First-principles data

Q: What does DFT (r2SCAN) give for CsHo2Te3 (P-3m1)?
A: The modulus of elasticity in shear is 22 GPa and the tensile modulus is 55 GPa.

Task: estimate the DFT (r2SCAN) result for orthorhombic Cs4SeCl2 (No. 65).
Answer: ρ_calc 3.13 g/cm^3, energy above the lowest-energy combination of other phases 79 meV per atom and E_coh 2.88 eV/atom

Q: What does DFT (r2SCAN) give for tetragonal Y5Os2Si (No. 140)?
A: The modulus of elasticity in shear is 29 GPa and the tensile modulus is 76 GPa.

Task: estimate the hybrid DFT (HSE06) result for orthorhombic AgAs2 (No. 29).
Answer: enthalpy of formation 0.02 eV/atom

Task: estimate the Meep, on r2SCAN+U with the gap of HSE06 result for monoclinic hafnium tungstate (No. 15).
Answer: extinction ratio of the wire-grid polariser at a wavelength of 193 nm 36.9 dB and wire-grid transmission for the passed polarisation at 193 nm 24 %

Q: What does DFT (r2SCAN) give for rhombohedral BeB2N2 (No. 166)?
A: The calculated bandgap energy is 0.00 eV.

Task: estimate the r2SCAN+rVV10 result for monoclinic CsIn5Te8 (No. 3).
Answer: ρ_calc 5.13 g/cm^3 and E_coh 2.95 eV/atom

Task: estimate the DFT (r2SCAN) result for Cu2BeSiS4 (I-42m).
Answer: volume per atom 16.6 Å³/atom

Q: What does DFT (r2SCAN) give for trigonal LaCuZnAs2 (No. 156)?
A: The modulus of elasticity in shear is 21 GPa and the tensile modulus is 57 GPa.

Q: What does r2SCAN+rVV10 give for Y3Sn2SbTe8 (C2/m)?
A: The lowest optical phonon frequency at Γ is 30 cm⁻¹, the highest Γ-point phonon frequency including LO–TO splitting is 191 cm⁻¹ and the mean polar phonon frequency is 55 cm⁻¹.

Task: estimate the Boltzmann equation in PET-MAD, on a structure that the potential relaxed and DFT didn't result for trigonal CsZn2GaSiAs2S2 (No. 156) (temperature: 300).
Answer: Tr(κL)/3 at 300 K (BTE, ML interatomic potential) 5.54 W/mK, maximum directional lattice thermal conductivity κ_lat at T = 300 K (BTE with MLIP force constants) 7.03 W/mK, lattice thermal conductivity along the least conductive direction at 300 K (BTE, machine-learned potential) 2.57 W/mK, anisotropy factor κ_lat(max)/κ_lat(min) at T = 300 K from the BTE with MLIP force constants 2.73, mean phonon thermal conductivity κph at 300 K for isotopically pure material (Boltzmann transport, machine-learned force field) 5.67 W/mK and average phonon linewidth-to-frequency ratio at 300 K from the Boltzmann transport equation with a machine-learned interatomic potential 1.32 %

Task: estimate the Meep, on r2SCAN result for tetragonal LaRu2Si2 (No. 139).
Answer: extinction ratio of the wire-grid polariser at a wavelength of 365 nm 25.5 dB and wire-grid transmission for the passed polarisation at 365 nm 66 %

Task: estimate the r2SCAN+rVV10 result for monoclinic (NO)F·3HF (No. 9).
Answer: volume per atom 10.0 Å³/atom

Task: estimate the DFT (r2SCAN) result for trigonal BiCdTeI3 (No. 156).
Answer: net magnetization 0.00 μ_B/atom

Q: What does r2SCAN+D4 give for orthorhombic ZrO(SeO3) (No. 62)?
A: The minimum optical vibrational frequency is 32 cm⁻¹, the highest Γ-point phonon frequency including LO–TO splitting is 965 cm⁻¹, the total width Δω of the hyperbolic spectral ranges is 687 cm⁻¹ and the ω_min of the polar optical modes is 119 cm⁻¹.

Q: What does HSE06+D3 give for K8ZnTe2Se4 (I-4)?
A: The calculated Eg^dir is 0.99 eV, the calculated electronic band gap Eg with SOC included is 0.77 eV, the ρ_calc is 3.59 g/cm^3 and the energy above the lowest-energy combination of other phases is 78 meV per atom.

Task: estimate the r2SCAN+rVV10 result for trigonal Mg2Hf2Te4IBr3 (No. 156).
Answer: bulk modulus B0 23 GPa

Q: What does r2SCANh give for monoclinic magnesium tungstate (No. 12)?
A: The clamped-ion dielectric permittivity ε(∞) is 3.72, the lowest optical phonon frequency at Γ is -87 cm⁻¹ and the highest Γ-point phonon frequency including LO–TO splitting is 1058 cm⁻¹.

Task: estimate the r2SCAN+U, an upper bound result for rhombohedral CaPbFeNbO6 (No. 146).
Answer: polar well depth 0.2 meV per atom and barrier height ΔE for switching the polarization from +P to −P 1.3 meV per atom

Experiment gives HgGa2Se4 (I-4) a band gap of 1.95 eV (defect chalcopyrite, 298 K).
Task: estimate the DD-r2SCANH with spin-orbit coupling result for defect chalcopyrite mercury gallium selenide (No. 82).
Answer: calculated bandgap energy 1.98 eV

Task: estimate the strained cells' levels (r2SCAN, without spin-orbit coupling) result for tetragonal AgCuZnSiTe4 (No. 82) (temperature: 900, bands: hse06, carriers: holes, doping: 19).
Answer: hole deformation potential Ξh 2.4 eV

Q: What does r2SCAN+U give for orthorhombic K2NiF5 (No. 62)?
A: The volume per atom is 14.1 Å³/atom.

Q: What does Boltzmann equation in r2SCAN give for hexagonal K2Pd3Te4 (No. 180)?
A: The wave-like tunneling fraction of the lattice thermal conductivity at 300 K from the Boltzmann transport equation with r2SCAN is 26.00 %, the highest-to-lowest directional ratio of lattice thermal conductivity κl at 300 K obtained by solving the BTE with r2SCAN force constants is 2.29, the minimum principal component of κph(300 K) from the BTE at the r²SCAN level is 0.22 W/mK, the average phonon linewidth-to-frequency ratio at 300 K from the Boltzmann transport equation with r2SCAN is 5.90 % and the average lattice thermal conductivity at 300 K (r2SCAN) is 0.40 W/mK.

Task: estimate the r2SCAN+rVV10 result for the (11-6) surface of monoclinic PbSn2GeTe4 (No. 8).
Answer: γ_surf 0.35 J/m2

Task: estimate the DFT (r2SCAN) result for trigonal yttrium oxyfluoride.
Answer: direction-averaged CLTE at 300 K (full QHA with r2SCAN) 12.6 ×10⁻⁶ K⁻¹, percentage of the positive CTE contribution offset by negative-Grüneisen modes at 300 K (r2SCAN) 0.00 %, r²SCAN coefficient of thermal expansion along the direction of lowest expansion at 300 K 9.6 ×10⁻⁶ K⁻¹, maximum directional CTE α_max (r2SCAN, 300 K) 15.8 ×10⁻⁶ K⁻¹ and difference between the largest and smallest axial coefficients of thermal expansion at 300 K from r2SCAN 6.2 ×10⁻⁶ K⁻¹

Task: estimate the the Boltzmann equation for a metal (r2SCAN, scaled by Ziman's formula, with PBEsol's spin-orbit correction) result for tetragonal Y4Sb3Te5 (No. 115) (spin-orbit: if heavy).
Answer: ρph(77 K) from Ziman's formula (r2SCAN, with any SOC correction) 4.83 uOhm cm

Q: What does HSE06 with spin-orbit coupling give for PbPo (Fm-3m)?
A: The energy gap Eg from HSE06 with spin-orbit interaction is 0.00 eV and the signed inversion gap at the HSE06 level (positive if normal, negative if inverted) is -0.51 eV.

Q: What does r2SCAN+rVV10, from the Fermi surface give for trigonal Sn2Sb (No. 164)?
A: The directionally averaged Drude plasma energy is 8.88 eV.

Q: What does r2SCAN+U give for trigonal MnAlAsO6 (No. 149)?
A: The enthalpy of formation is -2.07 eV/atom.

Q: What does r2SCAN+rVV10 give for orthorhombic TiGeO4 (No. 18)?
A: The volume per atom is 9.6 Å³/atom.

Task: estimate the r2SCAN+U result for monoclinic CaYNbVO6 (No. 7).
Answer: volume per atom 11.9 Å³/atom

Q: What does hybrid DFT (HSE06) give for rhombohedral Bi2SnS4 (No. 166)?
A: The calculated Eg^dir is 1.18 eV.